Task: estimate the DFT-r2SCAN result for intermetallic MoCrRh<sub>4</sub> [Amm2].
Answer: molybdenum electric field gradient (V<sub>zz</sub>) -0.58 ×10²¹ V/m², η of the EFG at Mo 0.57, absolute value of eQV_zz/h at the molybdenum nucleus 0.310 MHz, highest NQR transition frequency for Mo 0.088 MHz, chromium electric field gradient (V<sub>zz</sub>) -0.42 ×10²¹ V/m² and η of the EFG at Cr 0.92

Task: estimate the DFT-r2SCAN result for lanthanum copper germanide (La<sub>4</sub>CuGe<sub>8</sub>) [Pmm2].
Answer: copper electric field gradient (V<sub>zz</sub>) 1.12 ×10²¹ V/m², η of the EFG at Cu 0.28, absolute value of eQV_zz/h at the copper nucleus 5.94 MHz and highest NQR transition frequency for Cu 3.00 MHz

Q: What does DFT-r2SCAN give for silver palladium sulfide (AgPd<sub>3</sub>S<sub>4</sub>) [P4<sub>2</sub>/m]?
A: The silver electric field gradient (V<sub>zz</sub>) is 13.6 ×10²¹ V/m², the η of the EFG at Ag is 0.00, the sulfur electric field gradient (V<sub>zz</sub>) is -3.90 ×10²¹ V/m², the η of the EFG at S is 0.33, the absolute value of eQV_zz/h at the sulfur nucleus is 6.55 MHz and the highest NQR transition frequency for S is 3.33 MHz.

Q: What does r2SCAN+U give for lanthanum manganese chromium oxide (LaMn<sub>3</sub>Cr<sub>4</sub>O<sub>12</sub>) [Im-3]?
A: The lanthanum electric field gradient (V<sub>zz</sub>) is 0.00 ×10²¹ V/m², the manganese electric field gradient (V<sub>zz</sub>) is 9.41 ×10²¹ V/m², the η of the EFG at Mn is 0.26, the absolute value of eQV_zz/h at the manganese nucleus is 75.1 MHz, the highest NQR transition frequency for Mn is 22.2 MHz and the chromium electric field gradient (V<sub>zz</sub>) is -0.125 ×10²¹ V/m².

Q: What does r2SCAN+rVV10 give for cesium lithium indium phosphide (Cs<sub>2</sub>LiInP<sub>2</sub>) [Ibam]?
A: The cesium electric field gradient (V<sub>zz</sub>) is -1.94 ×10²¹ V/m², the η of the EFG at Cs is 0.91, the absolute value of eQV_zz/h at the cesium nucleus is 0.161 MHz, the highest NQR transition frequency for Cs is 0.031 MHz, the lithium electric field gradient (V<sub>zz</sub>) is 0.104 ×10²¹ V/m² and the η of the EFG at Li is 0.63.

Q: What does DFT-r2SCAN give for Ca4CdF10 [R-3m]?
A: The cadmium electric field gradient (V<sub>zz</sub>) is -0.136 ×10²¹ V/m² and the η of the EFG at Cd is 0.00.

Q: What does r2SCAN+U give for SmCoO3 [Pnma]?
A: The cobalt electric field gradient (V<sub>zz</sub>) is -0.67 ×10²¹ V/m², the η of the EFG at Co is 0.83, the absolute value of eQV_zz/h at the cobalt nucleus is 6.81 MHz and the highest NQR transition frequency for Co is 1.35 MHz.

Task: estimate the DFT-r2SCAN result for barium zinc oxide (Ba<sub>2</sub>ZnO<sub>3</sub>) [C2/c].
Answer: zinc electric field gradient (V<sub>zz</sub>) -2.93 ×10²¹ V/m², η of the EFG at Zn 0.97, absolute value of eQV_zz/h at the zinc nucleus 8.65 MHz and highest NQR transition frequency for Zn 2.30 MHz